First-principles data

tetragonal Br5ClRb2Ru (I4mm) (using the Cs2RuClBr5 cell parameters) was studied in vdW-DF2, where its net magnetic moment equals 0.22 μB/atom.

rhombohedral F6NaRh (R-3) was studied in BLYP, where its net magnetic moment equals 0.25 μB/atom.

hexagonal nickel cyanamide (P-6m2) (at 16 GPa) was studied in r2SCAN meta-GGA, where its net magnetic moment equals 0.00 μB/atom.

tetragonal AsMn3Pt (P-4m2) was studied in rev-vdW-DF2, where its net magnetic moment equals 0.00 μB/atom.

Within r2SCAN meta-GGA, tetragonal AuNi2Pt3 (P4/mmm) (at 7.5 GPa) is found to have a net magnetic moment of 0.47 μB/atom.

tetragonal CoFe3Pd2 (P4/mmm) (using the Fe3CoNi2 cell parameters) was studied in rVV10, where its net magnetic moment equals 1.31 μB/atom.

TiAl (Fd-3m) was studied in r2SCAN+D3(BJ)-ATM, where its net magnetic moment equals 0.71 μB/atom.

tetragonal CuFeN (P4/nmm) (at 12 GPa) was studied in r2SCAN meta-GGA, where its net magnetic moment equals 1.14 μB/atom.